Calculated properties

r2SCAN meta-GGA run on TiN (Fm-3m), argon interstitial (Arᵢ), most stable site, Ar takes a site of N and pushes that atom out, Ar next to 6 N and 6 Ti, host N displaced off the lattice sites finished: net Bader charge of argon = -0.20 e, argon atomic volume V from Bader partitioning = 13.5 Å³
r²SCAN+rVV10 run on a-Si:H with C_H = 10 at.% (simulation cell: H₁₂Si₁₀₈), one Ar atom, site of lowest insertion energy in one supercell, nearest atom of the unperturbed glass 2.83 Å from its center, tightest contact Ar–Si 2.98 Å, thermal motion neglected (remark: a learned potential made the glass) finished: QTAIM charge of Ar = -0.08 e, maximum atomic displacement of the glass = 0.15 Å, strain energy E_strain of the host glass = 0.12 eV
r²SCAN+rVV10 run on amorphous Si₃₆F₈O₆₈ representing fluorosilicate glass (SiOF) with 7 at.% F, one Ar atom, at the TS, bottleneck of one cell, ring = 11 Si + 11 O, d(bottleneck center–nearest atom) = 2.1 Å in the unperturbed host, guest–host d_min = 2.78 Å for Ar···O (remark: the glass is a bond-switching model) finished: QTAIM charge of Ar = 0.00 e, maximum atomic displacement of the glass = 0.81 Å, strain energy E_strain of the host glass = 0.45 eV
r²SCAN+rVV10 run on a-SiC:H with 42 at.% H (modeled as Si₄₀C₄₄H₆₀), one Ar atom, at the transition state in the bottleneck of one simulation cell, centered 0.98 Å from the nearest atom of the unperturbed glass, shortest contact Ar···H 2.23 Å (remark: the glass is a bond-switching model; the top is approximate, as no saddle converged) finished: QTAIM charge of Ar = -0.03 e, maximum atomic displacement of the glass = 1.37 Å, strain energy E_strain of the host glass = 1.59 eV
r²SCAN+rVV10 run on amorphous Al3O3N, one Ar atom, at one cell's bottleneck, in a ring of 6 Al, 1 N and 5 O atoms, centred 1.33 Å from the nearest atom of the undisturbed glass, closest contact Ar to O 2.58 Å, at the transition state (remark: a learned potential made the glass; bonds of the glass change; a lower path may be missing) finished: QTAIM charge of Ar = -0.09 e, maximum atomic displacement of the glass = 1.36 Å, strain energy E_strain of the host glass = 4.23 eV
r²SCAN+rVV10 run on a-SiO₂ after densification, one Ar atom, at the TS, bottleneck of one cell, ring = 10 Si + 10 O, d(bottleneck center–nearest atom) = 1.99 Å in the unperturbed host, guest–host d_min = 2.53 Å for Ar···O (remark: the glass is a bond-switching model) finished: QTAIM charge of Ar = -0.01 e, maximum atomic displacement of the glass = 0.67 Å, strain energy E_strain of the host glass = 1.26 eV
r²SCAN+rVV10 run on a-SiO_x with x = 1.75 (simulation cell: Si₄₀O₇₀), one Ar atom, site of lowest insertion energy in one supercell, nearest atom of the unperturbed glass 3.2 Å from its center, tightest contact Ar–O 3.25 Å, thermal motion neglected (remark: the glass is a bond-switching model) finished: QTAIM charge of Ar = 0.00 e, maximum atomic displacement of the glass = 0.05 Å, strain energy E_strain of the host glass = 0.00 eV
r²SCAN+rVV10 run on amorphous SiCN:H with a hydrogen content of 21 at.% (simulation cell Si₄₆N₃₂C₂₆H₂₈), one Ar atom, geometry: transition state, site: bottleneck of one cell, ring atoms: 6 Si, 3 C, 3 N, center to nearest atom of undisturbed glass: 0.64 Å, closest contact: Ar–H 2.30 Å (remark: the glass is a bond-switching model; bonds of the glass change) finished: QTAIM charge of Ar = -0.08 e, maximum atomic displacement of the glass = 1.67 Å, strain energy E_strain of the host glass = 2.34 eV, residual strain energy after gas removal = 1.32 eV
r²SCAN+rVV10 run on a-Si₂N₂O, one Ar atom, at one cell's bottleneck, in a ring of 6 Si, 5 N and 1 O atoms, centred 1.82 Å from the nearest atom of the undisturbed glass, closest contact Ar to N 2.39 Å, at the transition state (remark: a learned potential made the glass) finished: QTAIM charge of Ar = -0.06 e, maximum atomic displacement of the glass = 0.58 Å, strain energy E_strain of the host glass = 1.84 eV